DFT results

reaction Si3H8* → SiH3SiH2SiH2* + H* on Si-terminated NbSi2(10-12) precovered with 3.9 N(CH3)2 per nm², lateral cell area: 1.53 nm²
functional: optB88-vdW//rev-vdW-DF2
remark: the same calculation in rev-vdW-DF2 missed its lab check on clean surfaces' barriers; the surface itself rearranges; the layer rearranges into a higher form than its reference, and a lower one may exist; any barrier to entering the layer is left out
transition-state energy relative to the gas-phase reactant: -0.14 eV

dissociation of adsorbed AlH(CH3)2 into adsorbed Al(CH3)2 and H on Al/Ni-terminated NiAl(110) with 7.5 preadsorbed Cl atoms per nm², lateral cell area: 0.94 nm²
functional: optB88-vdW//rev-vdW-DF2
remark: the same calculation in rev-vdW-DF2 missed its lab check on clean surfaces' barriers; the saddle has no imaginary mode on a rigid slab; the saddle is mainly another motion than the bond's breaking
transition-state energy relative to the gas-phase reactant: -1.53 eV
difference in gas-referenced transition-state energy between the covered and clean surfaces (covered − clean): 0.11 eV

the reaction NH3* → NH2* + H* on Ru(10-15) precovered with 1.2 chd per nm², 1.69 nm² cell, chd: 1,3-cyclohexadiene
functional: RPBE//rev-vdW-DF2
remark: any barrier to entering the layer is left out
transition-state energy relative to the gas-phase reactant: 0.59 eV

the reaction Al(C2H5)3* → Al(C2H5)2* + C2H5* on Al/Sc-terminated Al3Sc(111) precovered with 2.5 acac per nm², 2.03 nm² cell, acac: acetylacetonate
functional: optB88-vdW//rev-vdW-DF2
remark: the same calculation in rev-vdW-DF2 missed its lab check on clean surfaces' barriers; the layer rearranges into a higher form than its reference, and a lower one may exist; any barrier to entering the layer is left out
transition-state energy relative to the gas-phase reactant: -0.80 eV